Q: What does PW6B95-D3(BJ)//ωB97X-D3(BJ) give for the product complex of the gas-phase protolysis Ta((CH3)3CN)(N(CH3)2)3 + HCl → Ta((CH3)3CN)(N(CH3)2)2Cl + HN(CH3)2 (singlet) (remark: not checked against measurements)?
A: The enthalpy at 298 K relative to the separated reactants is -153.6 kJ/mol.

Task: estimate the DFT-r2SCAN result for wurtzite AlN with In on 25% of the cation sites, with the dopants filling whole columns along c (stress-free, Al36In12N48 cell) (remark: the same calculation in HSE06 missed its lab check).
Answer: calculated band gap (counting any defect levels) 2.82 eV

Q: What does HISS give for one N atom replacing one O atom in amorphous In-Ga-Zn oxide (In:Ga:Zn atomic ratio 3:1:1) (at an O site originally bonded to Zn at 2.07 Å, In at 2.12 Å, In at 2.16 Å, In at 2.22 Å, Fermi level at the conduction band minimum, against ½N2 and ½O2) (remark: a learned potential made the glass; not checked against measurements, and a related check on crystals missed; one site in one model)?
A: The formation energy (charge +1) is 6.32 eV and the formation energy (charge -1) is 3.76 eV.

Task: estimate the PBE0-D3(BJ)/SMD//B3LYP-D4 with 12 explicit outer waters result for the aqueous equilibrium [Ni(H2PO4)(H2O)5]⁺ ⇌ [Ni(HPO4)(H2O)5] + H⁺ (ligand, in any protonation state: phosphate) (remark: the same calculation in ωB97M-V/SMD missed its lab check; the method's mean absolute error on like measurements is 2.2 log units).
Answer: pKa at 25 °C 2.3

Task: estimate the r2SCAN on HSE06 geometries result for the carbon self-interstitial neighboring a substitutional boron impurity at the silicon site (C_{i}–B_{Si}) in 4H-SiC (4H polytype, charge 0, spin 1/2, on the hexagonal site of Si, about Cs symmetry, nucleus: Si with 4 C at 1.86 to 1.89 Å, 2.65 Å from the atom with the most spin, mean of 2 alike) (remark: the isotropic part lacks core polarization).
Answer: isotropic ²⁹Si hyperfine coupling a -75.2 MHz and axial ²⁹Si hyperfine coupling b (A∥ = a + 2b) -3.53 MHz

Q: What does PBEsol on rescaled r2SCAN geometries give for a freestanding (110) thin film (t = 0.64 nm) of cubic IrAl in Pm-3m, cubic (3 atomic layers, with 7.9 N atoms/nm² adsorbed in an ordered layer on the top face) (remark: this method missed its lab check on elements' work functions)?
A: The work function (mean of the top and bottom faces) is 5.52 eV.

Task: estimate the DD-PBE0 result for F on O's site in amorphous InGaZnO4 of low density (5.53 g/cm³) (Fermi level at the conduction band minimum, against ½F2 and ½O2) (remark: a learned potential made the glass; not checked against measurements).
Answer: standard deviation over sites of the formation energy (charge +1) 0.41 eV

Task: estimate the r2SCAN+rVV10 result for O substituting for Se beside an empty Se site in the other Se sublayer of an unsupported 2H-MoSe2 monolayer (remark: such values missed their lab check).
Answer: transition level above valence band (+1/0) -0.16 eV, transition level below conduction band (+1/0) 1.73 eV, transition level relative to the vacuum level (+1/0) -5.74 eV, transition level above valence band (0/-1) 1.36 eV, transition level below conduction band (0/-1) 0.21 eV and transition level relative to the vacuum level (0/-1) -4.22 eV

Q: What does PBEsol on r2SCAN geometries give for Co_{i} diffusion in tetragonal WSi2 in I4/mmm, tetragonal (remark: not checked against measurements; may not be converged with the cell's size)?
A: The solution energy at the highest saddle (against bulk Co) is 5.83 eV.

Task: estimate the r2SCAN with HSE06 band edges + a polaron self-interaction correction result for a substitutional hydrogen impurity at the oxygen site (HO) in macedonite (PbTiO3) (on the 1b site with 1 Ti neighbours at a mean 1.76 Å, in the growth that favours it most, with chemical potentials relative to the elements of -0.71 eV for H and -2.69 eV for O) (remark: not checked against measurements).
Answer: formation energy with Fermi level at valence band top (charge 0) 2.83 eV

Q: What does PBE0-D3(BJ)/SMD//B3LYP-D4 give for Ge-Si bond oxidation in SiGe (modeled as a Ge(OH)3-SiH3 cluster) by peracetic acid (PAA) in aqueous solution (3 further explicit waters, etchant at 1 mol/L, multistep oxidation) (remark: this method missed its lab check)?
A: The Gibbs energy of the reactant complex relative to the separated reactants (25 °C) is 17.2 kJ/mol, the Gibbs energy of the first transition state relative to the separated reactants (Si-O forms and 2 H transfers, 25 °C) is 69.2 kJ/mol, the Gibbs energy of the first intermediate relative to the separated reactants (with the bond whole, 25 °C) is 66.0 kJ/mol, the Gibbs energy of the second transition state relative to the separated reactants (H transfer, 25 °C) is 67.5 kJ/mol, the Gibbs energy of the second intermediate relative to the separated reactants (with the bond whole, 25 °C) is 70.7 kJ/mol and the Gibbs energy of the third intermediate relative to the separated reactants (with the bond broken and nothing in its place, 25 °C) is 20.9 kJ/mol.

Task: estimate the DFT-PBEsol result for OsAl in Pm-3m (remark: not checked against measurements).
Answer: electron-phonon coupling constant λ 0.435, transport electron-phonon coupling constant λ_tr 0.418 and logarithmic average phonon energy ω_log 14.5 meV

Task: estimate the transition-state theory on optB88-vdW//r2SCAN+rVV10 result for the reaction MoO2Cl2 → MoO2Cl* + Cl* at a full inhibitor layer of trimethoxy(propyl)silane (bound by Si(nPr)(OMe)3 → SiC6H15O3* + ½ H2; 1.9 per nm²) on bare (0001) face of ruthenium (1.57 nm² cell, gas at 10 Pa) (remark: not checked against measurements; from a constrained structure, not a true saddle; the adsorbed precursor is ionized, so this holds only at about one per cell; the inhibitors move aside, over an unknown barrier; the rate leaves out the wait in a deeper state, so may be far too fast; the top may be a constrained point on the way into the layer; with estimated vibrations).
Answer: log10 of the rate constant of the reaction from the adsorbed state in s⁻¹ (400 °C) 7.2

Q: What does RPBE ΔSCF on r2SCAN+rVV10 geometries give for a surface Si atom (bonded to 4 Ti and Si, and to Ga of the adsorbate; level with the adsorbate-free surface's top heavy atom) beside intact adsorbed GaEt3 on clean C54-TiSi2(001) (coverage 0.64 per nm²) (remark: its lab check passed, but had no case like this; the thin slab distorts; the surface is metastable, as it has a lower form; at best metastable, as a reacted form is lower)?
A: The core-level Si 2p3/2 binding energy (from the Fermi level, calibrated to one measured line) is 99.15 eV and the core-level Si 2p3/2 binding-energy shift (relative to the substrate's own line) is 0.07 eV.

Q: What does r2SCAN+rVV10 give for monoclinic Hf0.5Zr0.5O2, space group P21/c, doped with scandium (6.25% of cation sites) and containing 1.56% compensating oxygen vacancies (clamped to the polar phase's (001) plane at -1% biaxial strain, in its own lowest orientation, one quasi-random Hf15Zr15Sc2O63 cell) (remark: not checked against measurements)?
A: The shortest edge of the pseudocubic cell is 4.990 Å, the middle edge of the pseudocubic cell is 5.189 Å and the longest edge of the pseudocubic cell is 5.311 Å.

Q: What does r2SCAN on rescaled PBEsol geometries give for a freestanding (111) thin film (t = 3.02 nm) of cubic CoAl in Pm-3m, cubic (37 atomic layers, both faces Al-terminated) (remark: not checked against measurements)?
A: The excess energy over the bulk crystal (0 K, surplus atoms referred to Al metal) is 0.095 eV/atom and the excess energy per nominal surface area (0 K, surplus atoms referred to Al metal) is 2.04 J/m².

Task: estimate the DFT (LDA) result for HfO2 (polar orthorhombic, No. 29) doped with Al and Ta on 12.5% and 12.5% of the cation sites respectively (stress-free, one quasi-random Hf24Al4Ta4O64 cell, single domain, axis 1 the long one and 3 along the polarization as counted from fluorite) (remark: not checked against measurements; uncertain, as one strain is very soft).
Answer: piezoelectric constant d33 -2.0 pm/V, piezoelectric constant d31 -6.1 pm/V, piezoelectric constant d32 -1.3 pm/V, piezoelectric constant d15 -4.2 pm/V and piezoelectric constant d24 11.5 pm/V

Task: estimate the PBEsol + Kubo-Greenwood result for N atoms randomly occupying interstitial sites in tetragonal MoSi2 in I4/mmm, tetragonal (12.2 per 100 lattice sites, atoms at rest, averaged over directions) (remark: not checked against measurements; the true value may be far higher, owing to localization; the host has few or slow carriers, so it may be off severalfold; not fully relaxed).
Answer: residual resistivity 639 μΩ cm and residual resistivity per defect concentration 53 μΩ cm per % of sites

Task: estimate the PBE0-D3(BJ)/SMD//B3LYP-D4 result for the aqueous cleavage of the Si-Si bond of Si(BH3⁻)(SiH3)(OH)-SiH3 (a cluster model of silicon with boron) by HF (3 further explicit waters, etchant at 1 mol/L, an alternative to the lowest path found, associative path) (remark: this method missed its lab check).
Answer: Gibbs energy barrier at 25 °C (largest rise from the reactants or any minimum reached first) 104.7 kJ/mol

Task: estimate the r2SCAN+rVV10 result for Si-alloyed polar Pca2₁ Hf0.5Zr0.5O2 with Si on 6.25% of cation sites (clamped to the polar phase's (001) plane at -2% biaxial strain, in its own lowest orientation, one quasi-random Hf15Zr15Si2O64 cell).
Answer: effective coordination number of Si 4.9, mean bond length of Si 1.773 Å, effective coordination number of Hf 6.6, mean bond length of Hf 2.112 Å, effective coordination number of Zr 6.6 and mean bond length of Zr 2.126 Å

Task: estimate the DFT-HSE06 result for a substitutional silicon impurity at the boron site (SiB) in h-BN in P63/mmc, hexagonal.
Answer: distance from the Si atom to its nearest neighbour, N (charge +1) 1.66 Å, displacement of the Si atom from the lattice site (charge +1) 0.83 Å, distance from the Si atom to its nearest neighbour, N (charge 0) 1.68 Å, displacement of the Si atom from the lattice site (charge 0) 0.56 Å, distance from the Si atom to its nearest neighbour, N (charge -1) 1.73 Å and displacement of the Si atom from the lattice site (charge -1) 0.89 Å

Q: What does HSE06 on r2SCAN+rVV10 geometries give for layered hexagonal phase of GaN with a boron cation fraction of 4.17%, constrained to stay flat (clamped to the wurtzite phase's (0001) plane at -1% biaxial strain, one quasi-random Ga46B2N48 cell) (remark: not checked against measurements)?
A: The energy relative to the wurtzite film is 574.2 meV per formula unit.

Task: estimate the PBE0-D3(BJ) result for the gas-phase reaction Pd(Me-amd)2 → Pd(Me-amd) + Me-amd (Me-amd: N,N'-dimethylacetamidinato).
Answer: Pd-N distance to the leaving ligand in the reactant 2.036 Å, total Wiberg-Mayer bond order to the leaving ligand 0.86, Bader charge on the leaving ligand in the reactant -0.37 e and electronic dissociation energy to unrelaxed fragments 388 kJ/mol

Task: estimate the PBE0-D3(BJ) on r2SCAN+rVV10 geometries result for the reaction B-O + H2O → B-OH + H-O of one molecule with one B-O bond in borophosphosilicate glass with three B and two P to 14 Si (modelled as Si28B6P4O75) (mean over 3 typical bonds) (remark: barely checked against measurements; the glass is a bond-switching model; probably about 0.2 eV too low, to judge by coupled cluster on molecules).
Answer: transition-state energy (relative to the free gas and the empty glass) 0.88 eV and activation barrier (from the molecule's lowest state beside the bond) 1.32 eV